Simulation summary

formula	symmetry	case	functional	result
CaNiGa6	P4/mmm	-	r2SCAN+SOC	density of states within about 0.2 eV of the Fermi energy 0.252 states/eV per atom
T′-CuLa$_{2}$O$_{4}$	I4/mmm	+3.6% shear strain between [100] and [001]	r2SCAN meta-GGA	density of states within about 0.2 eV of the Fermi energy 0.107 states/eV per atom; strain energy 2.727 meV/atom; stress in shear 1.695 GPa
Al$_{4}$DyNb$_{2}$	I4/mmm	-	DFT (PBEsol)	density of states within about 0.2 eV of the Fermi energy 1.524 states/eV per atom; spin polarisation of the electronic states near the Fermi level -59.95 %; maximum atom-resolved spin moment 4.782 Bohr magnetons
ZrTaSnS6	Cm	-1% biaxial strain in the (001) plane	rev-vdW-DF2	density of states within about 0.2 eV of the Fermi energy 0.240 states/eV per atom; strain energy 1.262 meV/atom; average of the two in-plane principal stresses (tension taken as positive) -0.867 GPa
Al$_{3}$V$_{4}$	I4/mmm	-	WC	density of states within about 0.2 eV of the Fermi energy 0.618 states/eV per atom
CoMgSc$_{2}$	P4/mmm	-	r2SCAN+SOC	density of states within about 0.2 eV of the Fermi energy 0.348 states/eV per atom; maximum atom-resolved spin moment 1.441 Bohr magnetons; maximum absolute local orbital moment 0.044 Bohr magnetons
Co$_{2}$Si$_{6}$Ti	P$\bar{3}$m1	-2% biaxial strain in the (11-20) plane	r2SCAN meta-GGA	density of states within about 0.2 eV of the Fermi energy 0.332 states/eV per atom; average of the two in-plane principal stresses (tension taken as positive) -6.228 GPa
Ag$_{4}$CuIn$_{3}$	P3m1	-0.8% biaxial strain in the (11-20) plane	optB88-vdW	density of states within about 0.2 eV of the Fermi energy 0.283 states/eV per atom
MnPt7	I4/mmm	-	DFT (PBEsol)	density of states within about 0.2 eV of the Fermi energy 1.136 states/eV per atom; spin polarisation of the electronic states near the Fermi level 22.99 %; maximum atom-resolved spin moment 3.640 Bohr magnetons
hexagonal close-packed Ta	-	-	DFT-LDA	density of states within about 0.2 eV of the Fermi energy 1.239 states/eV per atom
Cu$_{2}$MnPt	P4/mmm	at 5 GPa	DFT (PBEsol)	density of states within about 0.2 eV of the Fermi energy 0.358 states/eV per atom; average electron speed at the Fermi level 4.910 10⁵ m/s; spin polarisation of the electronic states near the Fermi level -24.24 %; maximum atom-resolved spin moment 3.761 Bohr magnetons; spin-orbit-induced magnetic anisotropy energy (positive for an easy axis) -0.304 meV/atom; K$_{MCA}$ (> 0 for an easy axis) -3.867 MJ/m³
C$_{3}$Nb$_{2}$Ta$_{2}$Ti$_{2}$	C2/m	-0.75% biaxial strain in the (001) plane	r2SCAN meta-GGA	density of states within about 0.2 eV of the Fermi energy 0.412 states/eV per atom; strain energy 1.970 meV/atom; average of the two in-plane principal stresses (tension taken as positive) -3.074 GPa
C$_{3}$SiTa$_{3}$V	R3m	on the lattice of ZrTa3C3Si	SG4	density of states within about 0.2 eV of the Fermi energy 0.589 states/eV per atom
PdF3	R-3c	+2.4% biaxial strain in the (10-10) plane	DFT (PBEsol)	density of states within about 0.2 eV of the Fermi energy 0.704 states/eV per atom; strain energy 2.641 meV/atom; average of the two in-plane principal stresses (tension taken as positive) 1.820 GPa
B19 MoPt	-	-0.5% uniaxial strain along [100]	DFT (PBEsol)	density of states within about 0.2 eV of the Fermi energy 0.737 states/eV per atom; average electron speed at the Fermi level 3.700 10⁵ m/s; strain energy 0.610 meV/atom; longitudinal stress in uniaxial tension (+) or compression (−) -2.610 GPa
VCaNO₂	I4/mcm, #140	in the CaTaNO₂ lattice	GAM	density of states within about 0.2 eV of the Fermi energy 0.288 states/eV per atom